Calculations on NiBiLa2O6 [#123] with LDA+U yield a net magnetic moment of 0.19 μB per atom.

With r2SCAN, we obtain for Bi4CrAl7O18 [P2] a net magnetic moment of 0.10 μB per atom.